DFT results

At the DD-PBE0 on HSE06 geometries level, Mg on Al's site next to Zr on Al's site in α-Al2O3 (space group R-3c) (charge -1, spin 1/2, about C1 symmetry, nucleus: Mg with 6 O at 1.92 to 2.13 Å, part of the defect, 2.83 Å from the atom with the most spin) shows a ²⁵Mg nuclear quadrupole coupling constant of -4.47 MHz and a ∫(ρ↑ − ρ↓) dV over the atom's Voronoi cell of 0.004 electrons.

According to DD-PBE0 on HSE06 geometries, a vacancy–Ti defect pair (V_O–Ti_Mg) in magnesia (charge -1, spin 3/2, about C4v symmetry, nucleus: Mg with 5 O at 2.12 to 2.13 Å, 3.92 Å from the atom with the most spin) has a ²⁵Mg nuclear quadrupole coupling constant of 0.21 MHz and a ∫(ρ↑ − ρ↓) dV over the atom's Voronoi cell of -0.048 electrons.

At the DD-PBE0 on HSE06 geometries level, a Mg–Ag defect pair (Mg_Zn–Ag_Zn) in zinc(II) oxide (charge +1, spin 1, about C1 symmetry, nucleus: Mg with 4 O at 1.93 to 1.96 Å, part of the defect, 3.35 Å from the atom with the most spin) shows a ²⁵Mg nuclear quadrupole coupling constant of -2.89 MHz and a ∫(ρ↑ − ρ↓) dV over the atom's Voronoi cell of -0.002 electrons.

At the r2SCAN on HSE06 geometries level, a Ta–Mg defect pair (Ta_Hf–Mg_Hf) in m-hafnia (charge -2, spin 1/2, about C1 symmetry, nucleus: Mg with 6 O at 2.04 to 2.26 Å, part of the defect, 3.15 Å from the atom with the most spin) shows a ²⁵Mg nuclear quadrupole coupling constant of 3.28 MHz and a ∫(ρ↑ − ρ↓) dV over the atom's Voronoi cell of 0.001 electrons.